DFT results

CaMgSe₂ in #63 / PBEsol / static dielectric constant 24
Ag₂ScY₃ in #123 / r²SCAN / formation energy -0.2 eV per atom
NbS₃SeTi in #8 / HSE06 / computed band gap 0.0 eV
N₂OZr₂ in #139 / r²SCAN (remark: doubtful) / hole mass (harmonic mean over directions) 0.753 m_e
AsBCd₃O₃ in #194 / SevenNet-l3i5 (machine-learned potential) / lowest optical phonon at the zone centre (negative if imaginary) -188.2 cm⁻¹
FO₄Sc₂Tl in #12 / PBEsol / lowest optical phonon at the zone centre (negative if imaginary) -166.1 cm⁻¹ / mean electronic relative permittivity 5.922 / long-wavelength refractive index (mean over directions) 2.433
AgCo₂Zr₂ in #71, -0.75% biaxial strain in the (001) plane / TM / density of states within about 0.2 eV of the Fermi level 0.713 states/eV per atom / spin polarisation near the Fermi level 8.26 % / largest spin moment on one atom 0.589 μB
BHf₅N₄ in #87 / BLYP / density of states within about 0.2 eV of the Fermi level 0.269 states/eV per atom